Simulation summary

* β-Si3N4(0001) with 6.0 OH and 6.0 NH per nm², carrying the product of O-H* + Mo(C6H6)2 → O-Mo(C6H6)(C6H6·H)*, reaction Mo(C6H6)(C6H6·H)* + H2 → Mo(C6H6·H)(H2)* + C6H6 (with the co-reactant's H-H bond parted), 1.50 nm² surface unit cell, gas-phase pressure of 10 Pa: transition-state theory on optB88-vdW//r2SCAN+rVV10 (remark: not checked against measurements; the slab has a lower form) activation energy from the local Arrhenius slope for gaseous product desorption at 250 °C 0.33 eV, common logarithm of k_des in s⁻¹ for the volatile product at 250 °C 11.5
* amorphous HfO2 with 6.7 OH per nm², reaction FC6H4NH2* → FC6H4NH2 at a full inhibitor layer of FC6H4NH2 (bound by FC6H4NH2 + OH* → C6H5NF* + H2O; 3.3 per nm²), 1.19 nm² cell: transition-state theory on HSE06-D3(BJ)//r2SCAN+rVV10 (remark: r2SCAN+rVV10 missed its lab check on layers' densities and losses; one patch of a glass that a learned potential made) activation energy from the local Arrhenius slope for gaseous product desorption at 250 °C 1.30 eV, common logarithm of k_des in s⁻¹ for the volatile product at 250 °C 5.6
* amorphous SiO2 surface bearing 4.1 OH groups per nm², reaction [C7H17NO2Si]H* + Ru(EtCp)2 → [C7H17NO2Si]Ru(EtCp)* + EtCpH (Ru(EtCp)2 = bis(ethylcyclopentadienyl)ruthenium) at a full inhibitor layer of (3-aminopropyl)triethoxysilane (bound by APTES + H* → SiC7H18NO2* + C2H6O; 1.4 per nm²), 1.45 nm² surface unit cell, gas-phase pressure of 10 Pa: transition-state theory on r2SCAN+rVV10 (remark: not checked against measurements; one patch of a glass that a learned potential made; the separated products may be too high; the slab has a lower form; with estimated vibrations) activation energy from the local Arrhenius slope for gaseous product desorption at 250 °C 1.02 eV, lg(A/s⁻¹), desorption of the gaseous product, T = 250 °C 20.5, common logarithm of k_des in s⁻¹ for the volatile product at 250 °C 10.7